Computed values

Formula & Symmetry & Theory & Remark & net magnetization [μ_B/atom] \\
\hline
Rh$_{2}$Si & #62 & PBE0 & - & 0.12 \\
CsCl-type ZrRu & - & revTPSS & - & 0.00 \\
β-iron selenide & #129 & r²SCAN+rVV10 & in its own antiferromagnetic order & 0.00 \\
cobalt(II) bromide & #164 & r²SCAN+D4 & in its own antiferromagnetic order & 0.00 \\
Ni2Mo3O8 & P63mc & BEEF-vdW & in its own antiferromagnetic order & 0.00 \\
TaMn$_{2}$ & #194 & PBE+D3 & in its own antiferromagnetic order & 0.00 \\
B2 TiCo & - & optB88-vdW & in its own antiferromagnetic order & 0.00 \\
chromium(III) sulfate & #148 & DFT-LDA & in its own antiferromagnetic order & 0.00 \\